Calculated properties

* MgO (magnesia), B_Mg-B_Mg associate, charge -1, spin 1/2, about C2v symmetry, nucleus: Mg with 6 O at 2.05 to 2.20 Å, 2.7 Å from the atom with the most spin, mean of 4 alike: PBEsol on HSE06 geometries quadrupole coupling eQVzz/h of ²⁵Mg 4.32 MHz, net spin on the atom (in its Voronoi cell) 0.004 electrons
* AlN (aluminum nitride), B_Al-Mg_Al associate, charge 0, spin 1/2, about Cs symmetry, nucleus: Mg with 4 N at 2.02 to 2.12 Å, part of the defect, 3.08 Å from the atom with the most spin: DD-PBE0 on HSE06 geometries quadrupole coupling eQVzz/h of ²⁵Mg -5.62 MHz, net spin on the atom (in its Voronoi cell) 0.000 electrons
* HfZrO4 (Pc), Mg on Hf's site next to Ta on Hf's site, polar orthorhombic phase, Hf and Zr in alternate (001) planes, charge 0, spin 1/2, about C1 symmetry, nucleus: Mg with 6 O at 2.08 to 2.29 Å, part of the defect, 2.1 Å from the atom with the most spin: r²SCAN on HSE06 geometries quadrupole coupling eQVzz/h of ²⁵Mg 4.58 MHz, net spin on the atom (in its Voronoi cell) -0.005 electrons